At the RPBE level, the Ta dopant at a twin boundary on the (213̄1) plane of hcp ruthenium (boundary loaded with 1.07 solute atoms per nm²) (remark: the same calculation in r2SCAN missed its lab check) shows an energy change on moving the solute from its most stable bulk Ru site to the most stable segregation site (negative if bound) of -0.54 eV.